formula; space group; functional; remark; result; measured
BaCrO4; Cmcm; r2SCAN shifted to the HSE06 gap; -; "long-wavelength refractive index 1.91; high-frequency dielectric constant ε_∞ 3.67; n(589 nm) 1.98; long-wavelength Δn 0.077; Δn at 589 nm 0.086; Abbe coefficient 20"; BaCrO4 (hashemite, Pnma): refractive index 1.96 (at 589 nm, orthorhombic)
monoclinic stannous tungstate; P2/c; r²SCAN; -; "hole density-of-states effective mass 1.1 m_e; VB effective density of states at 300 K 2.9e+19 per cm³; energy separation ΔE to the next valence band 1.34 eV"; -
cubic HoAgCs2Cl6; Fm-3m; r2SCAN+rVV10 shifted to the HSE06 gap; 4f levels left out; "long-wavelength refractive index 1.74; high-frequency dielectric constant ε_∞ 3.04; n(589 nm) 1.77; Abbe coefficient 42; direct absorption onset at α = 1 μm⁻¹ 5.86 eV; calculated absorption onset energy minus bandgap 0.53 eV"; -
hexagonal Al5Mg; P-6m2; r²SCAN; -; "imaginary part of the interband dielectric function at 3 eV 4.2; imaginary part of the interband dielectric function at 5 eV 0.91"; -